DFT results

With r2SCAN meta-GGA, we obtain for Al on Zr's site next to interstitial H in monoclinic ZrO2 (space group P21/c) (charge -2, C1 symmetry, local vibrational mode: the 3rd highest of 3) an isotope shift of the harmonic wavenumber (¹⁸O in place of ¹⁶O at an O 2.33 Å from the defect's H) of -4.3 cm-1.
With r2SCAN meta-GGA, we obtain for As on Si's site next to B on Si's site in alpha-quartz SiO2 (space group P3221) (charge 0, C1 symmetry, local vibrational mode: the 2nd highest of 3, in a phonon gap) (remark: its lab check passed, but had no case like this; the structure may be metastable in r2SCAN) an isotope shift of the harmonic wavenumber (¹⁰B in place of ¹¹B at the defect's B) of 3.7 cm-1 and an isotope shift of the harmonic wavenumber (¹⁸O in place of ¹⁶O at an O 1.73 Å from the defect's B) of -35.4 cm-1.
With r2SCAN meta-GGA, we obtain for a silicon antisite on the carbon site complexed with an oxygen interstitial in 4H-silicon carbide (4H polytype, charge 0, C1 symmetry, local vibrational mode: the 3rd highest of 3 found about its light atoms, an asymmetric Si-Si-Si stretch, in a phonon gap) (remark: its lab check passed, but had no case like this; the structure changed as it relaxed) an isotope shift of the harmonic wavenumber (¹⁸O in place of ¹⁶O at the defect's O) of -3.9 cm-1 and an isotope shift of the harmonic wavenumber (³⁰Si in place of ²⁸Si at the defect's Si) of -7.2 cm-1.
With r2SCAN meta-GGA, we obtain for substitutional gold complexed with an oxygen interstitial in diamond cubic silicon (space group Fd-3m) (charge 0, Cs symmetry, local vibrational mode: the 2nd highest of 2, mostly of atoms other than the defect's O) an isotope shift of the harmonic wavenumber (¹⁸O in place of ¹⁶O at the defect's O) of -1.3 cm-1.
With r2SCAN meta-GGA, we obtain for Zr on Hf's site next to interstitial N in monoclinic HfO2 (space group P21/c) (charge +2, C1 symmetry, local vibrational mode: the highest of 2) (remark: its lab check passed, but had no case like this) an isotope shift of the harmonic wavenumber (¹⁵N in place of ¹⁴N at the defect's N) of -23.1 cm-1.
Calculations on hafnium on the aluminum site complexed with a hydrogen interstitial in α-aluminum oxide (charge -1, C1 but nearly C3 symmetry, local vibrational mode: the highest of 3, mainly a stretch of Hf-H) with r2SCAN meta-GGA yield an isotope shift of the harmonic wavenumber (D in place of the defect's H) of -683.4 cm-1 and a harmonic H/D wavenumber ratio (D in place of the defect's H) of 1.406.
With r2SCAN meta-GGA, we obtain for a vacancy on the selenium sublattice complexed with a hydrogen interstitial in cubic zinc selenide (charge +1, C2v symmetry, local vibrational mode: the 3rd highest of 3, a bend or wag of H across its bonds to Zn and Zn) an isotope shift of the harmonic wavenumber (D in place of the defect's H) of -179.7 cm-1 and a harmonic H/D wavenumber ratio (D in place of the defect's H) of 1.408.
Calculations on a vacancy on the oxygen sublattice complexed with a hydrogen interstitial in sinoite (disilicon dinitride oxide) (charge -1, C1 symmetry, local vibrational mode: the highest of 2, mainly a stretch of Si-H) with r2SCAN meta-GGA yield an isotope shift of the harmonic wavenumber (D in place of the defect's H) of -526.8 cm-1, a harmonic H/D wavenumber ratio (D in place of the defect's H) of 1.394 and an isotope shift of the harmonic wavenumber (³⁰Si in place of ²⁸Si at a Si 1.55 Å from the defect's H) of -1.3 cm-1.
Calculations on gallium on the silicon site complexed with a hydrogen interstitial in zinc-blende Si<sub>0.5</sub>Ge<sub>0.5</sub> (an ordered alloy, charge 0, Cs symmetry, local vibrational mode: the 3rd highest of 4 found about its light atoms, mostly of atoms other than the defect's H, in a phonon gap) with r2SCAN meta-GGA (remark: its lab check passed, but had no case like this) yield an isotope shift of the harmonic wavenumber (D in place of the defect's H) of -2.1 cm-1 and a harmonic H/D wavenumber ratio (D in place of the defect's H) of 1.007.
With r2SCAN meta-GGA, we obtain for S on N's site next to interstitial N in wurtzite GaN (space group P63mc) (charge 0, Cs symmetry, local vibrational mode: the highest of 4, shared by the defect's N and S) an isotope shift of the harmonic wavenumber (³⁴S in place of ³²S at the defect's S) of -7.6 cm-1 and an isotope shift of the harmonic wavenumber (¹⁵N in place of ¹⁴N at the defect's N) of -21.2 cm-1.
With r2SCAN meta-GGA, we obtain for carbon on the silicon site complexed with carbon on the silicon site in beta-silicon nitride (charge +1, Cs symmetry, local vibrational mode: the highest of 5, mainly a stretch of N-C) an isotope shift of the harmonic wavenumber (¹³C in place of ¹²C at both of the defect's C) of -31.1 cm-1 and an isotope shift of the harmonic wavenumber (¹⁵N in place of ¹⁴N at an N 1.37 Å from the defect's C) of -10.8 cm-1.
With r2SCAN meta-GGA, we obtain for a vacancy on the oxygen sublattice complexed with a hydrogen interstitial in ordered Hf<sub>0.5</sub>Zr<sub>0.5</sub>O<sub>2</sub> (space group Pc) (polar orthorhombic phase, Hf and Zr in alternate (001) planes, charge -3, at a 3-fold site of O, C1 symmetry, local vibrational mode: the 2nd highest of 3) an isotope shift of the harmonic wavenumber (D in place of the defect's H) of -322.0 cm-1 and a harmonic H/D wavenumber ratio (D in place of the defect's H) of 1.396.
Calculations on a nitrogen interstitial in bixbyite indium(III) oxide (space group Ia-3) (charge 0, C1 symmetry, local vibrational mode: the 3rd highest of 3, in a phonon gap) with r2SCAN meta-GGA (remark: its lab check passed, but had no case like this) yield an isotope shift of the harmonic wavenumber (¹⁵N in place of ¹⁴N at the defect's N) of -4.1 cm-1.
With r2SCAN meta-GGA, we obtain for a vacancy on the tin sublattice complexed with a hydrogen interstitial in tetragonal rutile tin dioxide (charge -3, C1 but nearly Cs symmetry, local vibrational mode: the highest of 3 found about its light atoms, mainly a stretch of O-H) (remark: further local modes may be missing) an isotope shift of the harmonic wavenumber (D in place of the defect's H) of -951.3 cm-1, a harmonic H/D wavenumber ratio (D in place of the defect's H) of 1.374 and an isotope shift of the harmonic wavenumber (¹⁸O in place of ¹⁶O at an O 0.98 Å from the defect's H) of -11.4 cm-1.